Within r²SCAN, BaMg13 (Fm-3c) is found to have a modulus of rigidity of 25.5 GPa, a Young's modulus of elasticity of 61.0 GPa, a Poisson's ratio (μ) of 0.20, a crystal density of 2.06 g/cm³, a bulk modulus of 33.6 GPa and an A^U of 0.24.
Within r²SCAN, TiIn (P4/mmm) is found to have a modulus of rigidity of 57.2 GPa, a Young's modulus of elasticity of 143 GPa, a Poisson's ratio (μ) of 0.25, a crystal density of 6.98 g/cm³, a bulk modulus of 94.1 GPa and an A^U of 0.59.
Within r²SCAN, Sc6RuGe2 (P-62m) is found to have a modulus of rigidity of 48.8 GPa, a Young's modulus of elasticity of 124 GPa, a Poisson's ratio (μ) of 0.27, a crystal density of 4.66 g/cm³, a bulk modulus of 89.2 GPa and an A^U of 0.30.
Within r²SCAN, In(SeO3)(OH) (P-1) is found to have a modulus of rigidity of 22.3 GPa, a Young's modulus of elasticity of 56.8 GPa, a Poisson's ratio (μ) of 0.27, a crystal density of 4.71 g/cm³, a bulk modulus of 41.5 GPa and an A^U of 0.97.